{"compound": "beta-silicon nitride", "space_group": "P63/m", "system": "pair made of a N vacancy and a Si antisite on the N site (V_{N}–Si_{N}), charge +1, spin 1/2, on the N site with 3 Si at a mean 1.73 Å and the N site with 3 Si at a mean 1.74 Å, about C1 symmetry, nucleus: N with 3 Si at 1.71 to 1.73 Å, 1.73 Å from the atom with the most spin", "method": "DD-PBE0 on HSE06 geometries", "isotropic ¹⁴N hyperfine coupling a [MHz]": 19.6, "axial ¹⁴N hyperfine coupling b (A∥ = a + 2b) [MHz]": 2.46, "quadrupole coupling eQVzz/h of ¹⁴N [MHz]": -2.14, "net spin on the atom (in its Voronoi cell) [electrons]": 0.051}
{"compound": "aluminum nitride (AlN)", "system": "pair made of interstitial H and an Al vacancy (H_{i}–V_{Al}), charge -1, spin 1/2, about Cs symmetry, nucleus: N with 4 Al at 1.89 to 1.90 Å, 2.88 Å from the atom with the most spin", "method": "HSE", "isotropic ¹⁴N hyperfine coupling a [MHz]": 3.88, "axial ¹⁴N hyperfine coupling b (A∥ = a + 2b) [MHz]": 2.20, "net spin on the atom (in its Voronoi cell) [electrons]": 0.037, "net s spin on the atom (in its PAW sphere) [electrons]": 0.002, "net p spin on the atom (in its PAW sphere) [electrons]": 0.028}
{"compound": "gallium(III) nitride (GaN)", "system": "pair made of a Ga vacancy and O replacing N (V_{Ga}–O_{N}), charge +1, spin 3/2, about Cs symmetry, nucleus: N with 3 Ga at 1.93 to 1.94 Å, with the most spin, mean of 3 alike", "method": "PBEsol on HSE06 geometries", "remark": "a state with opposed spins is lower; the ground state is unsure", "isotropic ¹⁴N hyperfine coupling a [MHz]": 7.73, "axial ¹⁴N hyperfine coupling b (A∥ = a + 2b) [MHz]": 10.3, "quadrupole coupling eQVzz/h of ¹⁴N [MHz]": 2.87, "net spin on the atom (in its Voronoi cell) [electrons]": 0.703}
{"compound": "Si2N2O", "space_group": "Cmc21", "system": "C on N's site next to a vacancy of N, charge +3, spin 1/2, about C1 symmetry, nucleus: N with 3 Si at 1.64 to 1.76 Å, 2.88 Å from the atom with the most spin", "method": "HSE", "isotropic ¹⁴N hyperfine coupling a [MHz]": 6.24, "axial ¹⁴N hyperfine coupling b (A∥ = a + 2b) [MHz]": 1.87, "quadrupole coupling eQVzz/h of ¹⁴N [MHz]": -2.12, "field-gradient asymmetry η": 0.10, "net spin on the atom (in its Voronoi cell) [electrons]": 0.032, "net s spin on the atom (in its PAW sphere) [electrons]": 0.002}